We ran TASK on vacant O site near the boundary between non-crystalline HfO$_2$ and non-crystalline InGa$_3$Zn$_2$O$_8$ (d$_{int}$ = 2.0 Å (in a-HfO$_2$, from interface #1)) (remark: one site in one model; shallow levels aren't counted; includes a wider rearrangement of the stack; a lower structure may be missing) and found that its stable charge q between the valence and conduction band edges of a-InGa$_3$Zn$_2$O$_8$ is 2 e.